[r2SCAN meta-GGA] hexagonal Al3RuSc10 (space group P63/mmc): volume = 21.8 Å^3/atom
[r2SCAN meta-GGA] hexagonal TcMg3H7 (space group P63/mmc): volume = 9.5 Å^3/atom